DFT results

compound, space group, system, method, remark, result
tetragonal FePd2Cu, No. 123, "neutral v_Pd center, cell size N_atoms = 32", SOGGA11, -, D(E) averaged from about 0.4 eV below to about 0.4 eV above E_F 0.784 states/eV per atom; degree of spin polarisation around E_F -43.88 %; total magnetic moment per cell 27.25 μB; largest single-site spin moment (m_max) 2.941 μB
Sc5Ga2Te, Fmmm, "Si substituting for Ga, 1 in 8", TM, -, D(E) averaged from about 0.4 eV below to about 0.4 eV above E_F 1.150 states/eV per atom
monoclinic Ni2Cu3Al4In, No. 8, -, HISS, -, D(E) averaged from about 0.4 eV below to about 0.4 eV above E_F 0.214 states/eV per atom
cubic CoCuAl, No. 216, "Pt_Cu center, site fraction 1/8", PBEsol, doubtful, D(E) averaged from about 0.4 eV below to about 0.4 eV above E_F 1.054 states/eV per atom; degree of spin polarisation around E_F -3.78 %; total magnetic moment per cell 1.069 μB; largest single-site spin moment (m_max) 0.996 μB
monoclinic Sc6BiSe3, No. 11, "(100) facet, 10.0 Å thick layer", optB88-vdW, doubtful: it includes the strain energy of another functional's geometry, specific surface energy 0.94 J/m^2
Sc2As, P4/nmm, "(001) surface, 22.3 Å film", HSE06, -, workfunction 2.44 eV
RaSrBr4, R-3m, "neutral Sr interstitial, 24-atom cell", PBEsol, "doubtful: the moment doesn't fit the electron count, so bands are partly filled on this k-mesh", calculated widest band gap in the vicinity of the Fermi level 3.836 eV; calculated ε(lowest unoccupied) − ε(highest occupied) 0.000 eV
hexagonal ZrWN2, No. 187, "neutral N_i center, cell size N_atoms = 32", PBEsol, -, D(E) averaged from about 0.4 eV below to about 0.4 eV above E_F 0.373 states/eV per atom
PtSnSe, Pca21, "(100) surface, 6.3 Å film", HSE06, doubtful: it includes the strain energy of another functional's geometry, specific surface energy 0.84 J/m^2
rhombohedral Ta3V3Si2, No. 155, -, MS1, -, formation energy -0.29 eV per atom
orthorhombic Sc5Ge3, No. 69, "Mo_Sc center (14-fold site), site fraction 1/20", r2SCAN, -, unit cell dimension a 10.08 angstrom; cell length b 10.07 angstrom; c-axis length 12.51 angstrom; average nearest-neighbor distance at the 14-coordinate dopant site 3.014 angstrom; volumetric strain based on volume per atom -1.805 %
cubic Ti3TaN, No. 221, "neutral v_N center, 40-atom supercell, elemental reference states", WC, doubtful: it includes the strain energy of another functional's geometry, formation enthalpy 4.91 eV